Calculated properties

compound; case; method; remark; result
[Cu(H2O)6]²⁺ + C8H4O4²⁻ = [Cu(C8H4O4)(H2O)4] + 2 H2O (aqueous); ligand, in any protonation state: phthalate; ωB97M-V/SMD//B3LYP-D4 with 12 explicit outer waters; "this method missed its lab check; the method's mean absolute error on like measurements is 2.5 log units"; "log10 K_assoc at T = 25 °C 6.8; standard reaction Gibbs energy at 25 °C -39.0 kJ/mol"
a-In–Ga–Zn–O with cation ratio In:Ga:Zn = 10:1:1; "O atom (bonded to 3 In and 1 Zn; 3.52 Å from the defect) at interstitial H (charge +1; as a hydroxyl; nearest metals Ga at 2.4 Å, In at 2.6 Å, In at 2.8 Å, In at 2.9 Å and Zn at 3.2 Å)"; r2SCAN meta-GGA; "such values missed their lab check; a learned potential made the glass; includes a lasting rearrangement of the glass"; "¹⁷O quadrupolar coupling constant C_Q -2.32 MHz; asymmetry parameter of the nuclear quadrupole interaction 0.87"